BaMnSO (P21/m, No. 11), biaxial ε_∥ = +2%, (010) plane | AK13 | max. atomic spin moment m_s: 4.348 μB